Relaxed structures from a DFT study of these cases:
- the Si-O pair (Si on Ru's site and interstitial O) in Ru (P63/mmc); 96-site supercell
- Si on Ru's site in Ru (P63/mmc); 96-site supercell
- interstitial O in Ru (P63/mmc); 96-site supercell

They can include metastable forms, forms that only their symmetry keeps from distorting, and reference structures, such as a clean host or a free molecule. Many lattices were held, and may come from another functional. Learned potentials proposed many of the starting structures, and made any amorphous part.

A supercell with Si in place of Ru and interstitial O (1 O, 95 Ru and 1 Si atoms), relaxed in r2SCAN:
97
Lattice="10.8325 0 0 -5.4162 9.3812 0 0 0 12.8055" pbc="T T T"
Ru 2.744 1.569 1.08
Ru 5.416 1.558 1.064
Ru 8.088 1.569 1.08
Ru -1.377 3.937 1.08
Ru 1.377 3.937 1.08
Ru 4.058 3.906 1.067
Ru 6.775 3.906 1.067
Ru 0 6.244 1.07
Ru -2.703 6.257 1.064
Ru 2.703 6.257 1.064
Ru 5.416 6.259 1.067
Ru -4.049 8.565 1.08
Ru -1.363 8.604 1.07
Ru 1.363 8.604 1.07
Ru 4.049 8.565 1.08
Si 0 1.564 1.531
Ru 4.065 0.784 3.21
Ru 6.767 0.784 3.21
Ru 2.714 3.13 3.202
Ru 5.416 3.127 3.202
Ru 8.119 3.13 3.202
Ru -1.358 5.474 3.21
Ru 1.358 5.474 3.21
Ru 4.062 5.472 3.202
Ru 6.77 5.472 3.202
Ru -2.709 7.814 3.21
Ru 0 7.818 3.196
Ru 2.709 7.814 3.21
Ru 5.416 7.811 3.202
Ru 1.396 0.758 3.259
Ru 9.437 0.758 3.259
Ru 0 3.175 3.259
Ru 0 1.564 5.333
Ru 5.416 1.565 5.341
Ru 4.063 3.909 5.334
Ru 6.769 3.909 5.334
Ru -2.709 6.253 5.341
Ru 0 6.255 5.333
Ru 2.709 6.253 5.341
Ru 5.416 6.253 5.334
Ru -1.353 8.599 5.333
Ru 1.353 8.599 5.333
Ru 2.721 1.571 5.353
Ru 8.112 1.571 5.353
Ru -1.367 3.916 5.353
Ru 1.367 3.916 5.353
Ru -4.062 8.585 5.353
Ru 4.062 8.585 5.353
Ru 1.358 0.78 7.471
Ru 4.068 0.78 7.471
Ru 6.765 0.78 7.471
Ru 9.475 0.78 7.471
Ru 0 3.131 7.471
Ru 2.712 3.129 7.462
Ru 5.416 3.129 7.47
Ru 8.121 3.129 7.462
Ru -1.355 5.478 7.471
Ru 1.355 5.478 7.471
Ru 4.064 5.472 7.47
Ru 6.769 5.472 7.47
Ru -2.704 7.814 7.471
Ru 0 7.818 7.467
Ru 2.704 7.814 7.471
Ru 5.416 7.813 7.462
Ru 0 1.564 9.586
Ru 2.723 1.567 9.589
Ru 5.416 1.564 9.599
Ru 8.109 1.567 9.589
Ru -1.364 3.92 9.589
Ru 1.364 3.92 9.589
Ru 4.062 3.909 9.598
Ru 6.77 3.909 9.598
Ru -2.709 6.254 9.599
Ru 0 6.261 9.599
Ru 2.709 6.254 9.599
Ru 5.416 6.254 9.598
Ru -4.057 8.585 9.589
Ru -1.348 8.596 9.599
Ru 1.348 8.596 9.599
Ru 4.057 8.585 9.589
Ru 1.476 0.711 11.669
Ru 9.356 0.711 11.669
Ru 4.062 0.784 11.735
Ru 6.77 0.784 11.735
Ru 2.714 3.131 11.738
Ru 5.416 3.127 11.737
Ru 8.118 3.131 11.738
Ru 0 3.268 11.669
Ru -1.356 5.471 11.735
Ru 1.356 5.471 11.735
Ru 4.063 5.472 11.737
Ru 6.77 5.472 11.737
Ru -2.71 7.816 11.735
Ru 0 7.818 11.741
Ru 2.71 7.816 11.735
Ru 5.416 7.811 11.738
O 0 1.564 12.663

A supercell with Si in place of Ru and interstitial O (1 O, 95 Ru and 1 Si atoms), relaxed in r2SCAN:
97
Lattice="10.8325 0 0 -5.4162 9.3812 0 0 0 12.8055" pbc="T T T"
Ru 2.754 1.592 1.1
Ru 5.416 1.559 1.071
Ru 8.079 1.592 1.1
Ru -1.401 3.934 1.1
Ru 1.401 3.934 1.1
Ru 4.061 3.908 1.078
Ru 6.771 3.908 1.078
Ru -2.704 6.256 1.071
Ru 0 6.26 1.074
Ru 2.704 6.256 1.071
Ru 5.416 6.255 1.078
Ru -4.064 8.546 1.1
Ru 4.064 8.546 1.1
Ru -1.349 8.596 1.074
Ru 1.349 8.596 1.074
Si 0 1.564 1.174
Ru 1.355 0.781 3.208
Ru 4.071 0.777 3.208
Ru 6.762 0.777 3.208
Ru 9.477 0.781 3.208
Ru 0 3.128 3.208
Ru 2.719 3.133 3.214
Ru 5.416 3.127 3.206
Ru 8.114 3.133 3.214
Ru -1.354 5.482 3.208
Ru 1.354 5.482 3.208
Ru 4.062 5.472 3.206
Ru 6.77 5.472 3.206
Ru -2.7 7.813 3.208
Ru 0 7.818 3.213
Ru 2.7 7.813 3.208
Ru 5.416 7.806 3.214
Ru 0 1.564 5.307
Ru 2.727 1.573 5.321
Ru 5.416 1.563 5.341
Ru 8.105 1.573 5.321
Ru -1.372 3.921 5.321
Ru 1.372 3.921 5.321
Ru 4.064 3.91 5.334
Ru 6.769 3.91 5.334
Ru -2.708 6.254 5.341
Ru 0 6.258 5.346
Ru 2.708 6.254 5.341
Ru 5.416 6.252 5.334
Ru -4.061 8.578 5.321
Ru -1.351 8.597 5.346
Ru 1.351 8.597 5.346
Ru 4.061 8.578 5.321
Ru 1.423 0.742 7.374
Ru 9.409 0.742 7.374
Ru 0 3.207 7.374
Ru 4.063 0.785 7.47
Ru 6.77 0.785 7.47
Ru 2.712 3.129 7.461
Ru 5.416 3.129 7.476
Ru 8.121 3.129 7.461
Ru -1.357 5.472 7.47
Ru 1.357 5.472 7.47
Ru 4.064 5.471 7.476
Ru 6.769 5.471 7.476
Ru -2.71 7.816 7.47
Ru 0 7.818 7.483
Ru 2.71 7.816 7.47
Ru 5.416 7.813 7.461
Ru 0 1.564 9.183
Ru 2.713 1.556 9.587
Ru 5.416 1.559 9.606
Ru 8.119 1.556 9.587
Ru -1.35 3.917 9.587
Ru 1.35 3.917 9.587
Ru 4.057 3.906 9.608
Ru 6.776 3.906 9.608
Ru 0 6.246 9.612
Ru -2.704 6.256 9.606
Ru 2.704 6.256 9.606
Ru 5.416 6.26 9.608
Ru -4.053 8.599 9.587
Ru -1.361 8.603 9.612
Ru 1.361 8.603 9.612
Ru 4.053 8.599 9.587
O 0 1.564 11.044
Ru 4.062 0.789 11.742
Ru 6.771 0.789 11.742
Ru 2.724 3.136 11.742
Ru 5.416 3.126 11.735
Ru 8.109 3.136 11.742
Ru -1.36 5.468 11.742
Ru 1.36 5.468 11.742
Ru 4.061 5.473 11.735
Ru 6.772 5.473 11.735
Ru -2.714 7.815 11.742
Ru 0 7.818 11.736
Ru 2.714 7.815 11.742
Ru 5.416 7.8 11.742
Ru 1.473 0.713 11.882
Ru 9.36 0.713 11.882
Ru 0 3.264 11.882

A supercell with Si in place of Ru and interstitial O (1 O, 95 Ru and 1 Si atoms), relaxed in r2SCAN:
97
Lattice="10.8325 0 0 -5.4162 9.3812 0 0 0 12.8055" pbc="T T T"
Si 0.012 1.485 1.089
Ru 2.719 1.578 1.064
Ru 5.424 1.562 1.065
Ru 8.107 1.569 1.085
Ru 1.373 3.899 1.092
Ru 4.061 3.902 1.066
Ru 6.775 3.898 1.091
Ru 2.701 6.247 1.064
Ru -2.699 6.26 1.092
Ru -0.003 6.258 1.088
Ru 5.421 6.255 1.065
Ru -4.059 8.579 1.065
Ru -1.354 8.596 1.065
Ru 1.357 8.604 1.065
Ru 4.07 8.582 1.066
Ru -1.34 3.897 1.436
Ru 1.344 0.79 3.201
Ru 4.062 0.784 3.192
Ru 6.774 0.782 3.206
Ru 9.488 0.779 3.217
Ru 2.712 3.13 3.206
Ru 5.418 3.128 3.204
Ru 1.361 5.476 3.212
Ru 4.062 5.475 3.199
Ru 6.765 5.475 3.211
Ru -2.711 7.817 3.204
Ru 0.003 7.819 3.2
Ru 2.712 7.816 3.197
Ru 5.416 7.812 3.2
Ru 0.065 3.095 3.291
Ru 8.066 3.093 3.278
Ru -1.355 5.54 3.281
Ru 0.001 1.549 5.338
Ru 2.71 1.564 5.334
Ru 5.413 1.562 5.329
Ru 8.117 1.552 5.349
Ru -1.36 3.91 5.349
Ru 4.058 3.909 5.334
Ru 6.759 3.911 5.345
Ru -2.72 6.264 5.35
Ru 0.008 6.264 5.341
Ru 2.709 6.256 5.34
Ru 5.412 6.259 5.336
Ru -4.064 8.597 5.335
Ru -1.356 8.603 5.325
Ru 1.355 8.599 5.332
Ru 4.06 8.592 5.338
Ru 1.369 3.917 5.353
Ru 1.358 0.778 7.464
Ru 4.061 0.782 7.462
Ru 6.76 0.777 7.465
Ru 9.476 0.775 7.463
Ru 0.004 3.122 7.471
Ru 2.711 3.122 7.464
Ru 5.406 3.124 7.463
Ru 8.119 3.121 7.468
Ru -1.356 5.482 7.469
Ru 1.36 5.478 7.463
Ru 4.06 5.474 7.469
Ru 6.761 5.476 7.46
Ru -2.711 7.825 7.464
Ru -0.001 7.827 7.463
Ru 2.705 7.816 7.468
Ru 5.413 7.822 7.466
Ru 0.001 1.535 9.583
Ru 8.117 1.536 9.569
Ru 2.716 1.56 9.595
Ru 5.407 1.56 9.592
Ru -1.358 3.909 9.569
Ru 1.376 3.92 9.577
Ru 4.056 3.907 9.599
Ru 6.741 3.92 9.568
Ru -2.737 6.274 9.564
Ru 0.022 6.276 9.569
Ru 2.707 6.256 9.593
Ru 5.413 6.258 9.595
Ru -4.063 8.596 9.599
Ru -1.355 8.61 9.597
Ru 1.354 8.601 9.601
Ru 4.06 8.594 9.596
Ru 0.169 3.041 11.627
Ru 7.96 3.033 11.608
Ru -1.356 5.668 11.606
Ru 1.349 0.777 11.73
Ru 4.066 0.784 11.741
Ru 6.778 0.778 11.732
Ru 9.487 0.781 11.732
Ru 2.714 3.14 11.737
Ru 5.413 3.134 11.733
Ru 1.358 5.473 11.733
Ru 4.062 5.47 11.737
Ru 6.766 5.474 11.733
Ru -2.718 7.817 11.737
Ru 0.011 7.82 11.734
Ru 2.708 7.819 11.739
Ru 5.421 7.814 11.736
O -1.365 3.919 12.364

A supercell with Si in place of Ru and interstitial O (1 O, 95 Ru and 1 Si atoms), relaxed in r2SCAN:
97
Lattice="10.8325 0 0 -5.4162 9.3812 0 0 0 12.8055" pbc="T T T"
O 0.957 1.011 0.737
Ru 2.816 1.627 1.133
Ru 5.412 1.555 1.066
Ru 8.047 1.566 1.061
Ru 1.392 3.944 1.065
Ru 4.052 3.904 1.072
Ru 6.764 3.912 1.064
Ru -1.394 3.974 1.061
Ru -0.007 6.25 1.067
Ru -2.703 6.262 1.066
Ru 2.7 6.259 1.067
Ru 5.416 6.266 1.072
Ru -4.063 8.474 1.133
Ru 4.051 8.549 1.065
Ru -1.345 8.594 1.072
Ru 1.354 8.608 1.067
Si -0.451 1.824 1.154
Ru 4.085 0.781 3.219
Ru 6.772 0.784 3.213
Ru 9.478 0.77 3.21
Ru 0.01 3.133 3.21
Ru 2.706 3.141 3.226
Ru 5.421 3.128 3.206
Ru 8.123 3.128 3.209
Ru -1.355 5.47 3.213
Ru 1.354 5.472 3.209
Ru 4.063 5.472 3.208
Ru 6.772 5.468 3.206
Ru -2.696 7.799 3.219
Ru 0.003 7.816 3.207
Ru 2.709 7.818 3.209
Ru 5.403 7.813 3.226
Ru 1.383 0.765 3.265
Ru 0.002 1.562 5.318
Ru 2.717 1.565 5.342
Ru 5.422 1.563 5.344
Ru 8.12 1.567 5.348
Ru -1.359 3.911 5.348
Ru 1.358 3.913 5.339
Ru 4.066 3.908 5.337
Ru 6.774 3.907 5.338
Ru -2.705 6.249 5.344
Ru 0.003 6.253 5.337
Ru 2.708 6.254 5.338
Ru 5.419 6.251 5.337
Ru -4.059 8.591 5.342
Ru -1.348 8.596 5.337
Ru 1.357 8.597 5.337
Ru 4.06 8.594 5.339
Ru 1.353 0.783 7.466
Ru 4.066 0.781 7.475
Ru 6.769 0.781 7.47
Ru 9.477 0.778 7.468
Ru 0.003 3.13 7.468
Ru 2.706 3.13 7.463
Ru 5.418 3.128 7.473
Ru 8.124 3.127 7.474
Ru -1.354 5.474 7.47
Ru 1.356 5.476 7.47
Ru 4.062 5.472 7.468
Ru 6.77 5.471 7.473
Ru -2.706 7.815 7.475
Ru 0.002 7.816 7.468
Ru 2.706 7.814 7.47
Ru 5.413 7.818 7.463
Ru -0.014 1.571 9.588
Ru 2.728 1.577 9.585
Ru 5.413 1.564 9.599
Ru 8.119 1.568 9.594
Ru -1.361 3.912 9.594
Ru 1.354 3.915 9.602
Ru 4.059 3.912 9.601
Ru 6.77 3.909 9.607
Ru -2.71 6.257 9.599
Ru 0.001 6.257 9.603
Ru 2.707 6.255 9.605
Ru 5.412 6.255 9.601
Ru -4.064 8.576 9.585
Ru -1.351 8.598 9.604
Ru 1.352 8.598 9.603
Ru 4.057 8.596 9.602
Ru 1.353 0.782 11.586
Ru 4.066 0.78 11.727
Ru 6.76 0.786 11.725
Ru 9.464 0.786 11.711
Ru -0.011 3.137 11.711
Ru 2.709 3.139 11.724
Ru 5.409 3.13 11.736
Ru 8.12 3.13 11.73
Ru -1.363 5.479 11.725
Ru 1.35 5.475 11.734
Ru 4.062 5.473 11.738
Ru 6.764 5.478 11.736
Ru -2.705 7.815 11.727
Ru -0.001 7.818 11.737
Ru 2.704 7.82 11.734
Ru 5.406 7.811 11.724

A supercell with Si in place of Ru and interstitial O (1 O, 95 Ru and 1 Si atoms), relaxed in r2SCAN:
97
Lattice="10.8325 0 0 -5.4162 9.3812 0 0 0 12.8055" pbc="T T T"
O 0.843 2.05 0.42
Ru 2.791 1.522 1.071
Ru 5.407 1.56 1.069
Ru 8.098 1.583 1.063
Ru -1.391 3.933 1.075
Ru 4.078 3.918 1.071
Ru 6.774 3.903 1.066
Ru 1.36 4.001 1.071
Ru 0.011 6.25 1.07
Ru 2.7 6.248 1.069
Ru -2.698 6.26 1.063
Ru 5.413 6.26 1.066
Ru -4.06 8.555 1.075
Ru -1.352 8.612 1.07
Ru 1.359 8.602 1.07
Ru 4.065 8.567 1.063
Si -0.339 1.368 1.392
Ru 1.35 0.764 3.214
Ru 4.053 0.781 3.209
Ru 6.757 0.785 3.21
Ru -0.017 3.132 3.214
Ru 2.696 3.12 3.203
Ru 5.412 3.124 3.204
Ru 8.116 3.129 3.208
Ru -1.359 5.47 3.208
Ru 1.349 5.465 3.209
Ru 4.057 5.471 3.204
Ru 6.765 5.469 3.201
Ru -2.713 7.815 3.208
Ru -0.004 7.816 3.202
Ru 2.705 7.805 3.21
Ru 5.414 7.81 3.208
Ru 9.403 0.738 3.323
Ru -0.003 1.562 5.333
Ru 2.706 1.565 5.341
Ru 5.408 1.56 5.34
Ru -1.365 3.908 5.341
Ru 1.354 3.906 5.341
Ru 4.053 3.904 5.331
Ru 6.766 3.91 5.336
Ru 2.701 6.249 5.34
Ru 5.415 6.25 5.336
Ru -2.713 6.251 5.338
Ru -0.005 6.252 5.334
Ru -4.068 8.591 5.341
Ru -1.358 8.596 5.334
Ru 1.346 8.595 5.338
Ru 8.093 1.574 5.372
Ru 4.056 8.567 5.372
Ru 1.354 0.779 7.467
Ru 4.065 0.78 7.468
Ru 6.762 0.776 7.474
Ru 9.475 0.78 7.475
Ru -0.002 3.128 7.467
Ru 2.705 3.125 7.467
Ru 5.415 3.13 7.468
Ru 8.122 3.129 7.47
Ru -1.357 5.474 7.472
Ru 1.354 5.476 7.468
Ru 4.064 5.47 7.468
Ru 6.771 5.473 7.471
Ru -2.708 7.814 7.472
Ru 0 7.818 7.47
Ru 2.699 7.813 7.474
Ru 5.417 7.814 7.47
Ru 0 1.564 9.592
Ru 2.723 1.563 9.59
Ru 5.424 1.567 9.597
Ru 8.125 1.57 9.6
Ru -1.359 3.918 9.6
Ru 1.361 3.922 9.59
Ru 4.069 3.913 9.595
Ru 6.774 3.91 9.602
Ru -2.703 6.257 9.604
Ru 0.004 6.262 9.601
Ru 2.715 6.259 9.597
Ru 5.419 6.257 9.602
Ru -4.057 8.59 9.6
Ru -1.346 8.599 9.601
Ru 1.356 8.601 9.613
Ru 4.068 8.597 9.6
Ru 1.401 0.741 11.681
Ru 4.094 0.778 11.716
Ru 6.778 0.79 11.734
Ru 9.481 0.784 11.709
Ru 5.423 3.13 11.738
Ru 8.127 3.133 11.734
Ru -0.012 3.188 11.681
Ru 2.755 3.154 11.702
Ru -1.344 5.467 11.733
Ru 1.366 5.502 11.716
Ru 4.068 5.477 11.738
Ru 6.773 5.474 11.736
Ru -2.708 7.829 11.733
Ru 0.002 7.819 11.741
Ru 2.719 7.82 11.734
Ru 5.422 7.817 11.734
